Computed values

| compound | symmetry | system | theory | remark | E<sub>f</sub> [eV] |
|---|---|---|---|---|---|
| monoclinic Mg<sub>2</sub>Zn<sub>3</sub>S<sub>2</sub>Te<sub>3</sub> | #8 | neutral V<sub>Te</sub> (site 2 of 3), supercell size: 30 atoms, reference: pure elements | r2SCAN meta-GGA | - | 2.83 |
| monoclinic SrCaPb<sub>2</sub>Te<sub>4</sub> | #10 | neutral Pb<sub>i</sub>, supercell size: 32 atoms, reference: pure elements | r2SCAN meta-GGA | - | 2.42 |
| orthorhombic Sc<sub>3</sub>Te<sub>4</sub> | #55 | neutral Te<sub>i</sub>, Sc-rich case, periodic cell with 28 atoms | HSE06 hybrid DFT | doubtful: it includes the strain energy of another functional's geometry | 4.25 |
| monoclinic Zr<sub>8</sub>C<sub>3</sub>N<sub>4</sub> | #12 | neutral N<sub>i</sub>, supercell size: 30 atoms, reference: pure elements | HSE06 hybrid DFT | doubtful: it includes the strain energy of another functional's geometry | -3.41 |